Simulation summary

When ordered TaW0.5Mo0.5Se4 (#187) (uniaxially strained by +0.8% along [11-20]) is calculated with r²SCAN+D3(BJ), the lattice parameter c is 25.89 Å, the mass per unit volume is 8.221 g/cc, the average nearest-neighbor distance is 2.558 Å, the shortest Ta–neighbor distance in the first coordination shell is 2.574 Å, the longest Ta–X distance (X = first-shell neighbor) is 2.582 Å and the mean transverse strain ε_trans is -0.159 %.
When BeP2 (P21/c) (at 5 GPa) is calculated with DFT (r2SCAN), the cell volume per atom is 15 Å^3/atom.
We ran hybrid DFT (HSE06) on Ta2WGe2 (#127) and found that its bulk modulus is 223 GPa.
When Au6InGe (#69) is calculated with DFT-PBEsol, the cell volume per atom is 18 Å^3/atom.